DFT results

crystal; symmetry; case; theory; calculated bandgap energy [eV]
Ge2Sc2Se5; P-3m1; on the lattice of Ge2Ga2Se5; r2SCAN+rVV10; 0.8
HfTiMoN3 (hafnium titanium molybdenum nitride); P3m1, #156; -; DFT-LDA; 0.0